Calculated properties

Q: What does ωB97M-V/SMD//B3LYP-D4 with 12 explicit outer waters give for aqueous [Fe(CH3N5)2(OH)2(H2O)2]⁺ (octahedral, sextet, ligand bound by 2 ring N, protonated at ring N ×2; ligand, in any protonation state: 5-aminotetrazolate)?
A: The total IAO charge of the explicit outer hydration shell is 0.17 e.